Simulation summary

Q: What does r2SCAN give for tetragonal TiP2 [No. 140] (slab: large)?
A: The adsorption energy of COOH by r2SCAN is -1.21 eV.

Q: What does r2SCAN give for the tetragonal RbAg2Se2(001) surface [No. 123] (slab: large)?
A: The adsorption energy of COOH by r2SCAN is -0.50 eV.

Q: What does r2SCAN give for the (301) surface of Ag4Au4As [I4/mmm] (slab: large)?
A: The adsorption energy of COOH by r2SCAN is -0.54 eV, the adsorption energy of HCOO by r2SCAN is -0.88 eV and the adsorption energy of COOH less that of HCOO by r2SCAN is 0.33 eV.